Calculated properties

Compound & Symmetry & System & Functional & Result \\
\hline
Ta$_{3}$Ir$_{5}$ & Amm2, No. 38 & - & PBEsol & wavenumber of the lowest-lying optical phonon at the Brillouin zone centre (negative if imaginary) 86.52 cm^-1 \\
Mo$_{3}$W$_{3}$Pt$_{2}$ & C2, No. 5 & - & PBEsol & mean atomic volume 15.4 Å^3/atom \\
GaAlP2 & P3m1 & - & r2SCAN & cell parameter a 3.852 Å; c lattice constant 6.344 Å; mass density 3.232 g/cm3; average nearest-neighbour interatomic distance 2.363 Å; minimum first-shell coordination distance d$_{min}$ of P 2.360 Å; first-shell P bond distance (max.) 2.377 Å \\
Sr2SeF2 & I4/mmm & - & MS-PBEl & harmonic average of the effective mass of holes over crystal directions 0.899 m0 \\
stannite-type SnHgCu2Te4 & - & - & HSE06 & calculated energy band gap 0.36 eV \\
ZrPt & Pmma, No. 51 & constrained to the TiPt lattice & PBEsol & N(E) within ~0.2 eV of E$_{F}$ 0.693 states/eV per atom; mean Fermi speed 4.995 10⁵ m/s \\
Cd2SnGeAs4 & I-4 & - & HSE06 & mean atomic volume 26.8 Å^3/atom \\
ZrTiV$_{2}$S$_{8}$ & C2/m, No. 12 & - & HSE06+D3(BJ) & calculated energy band gap 0.00 eV \\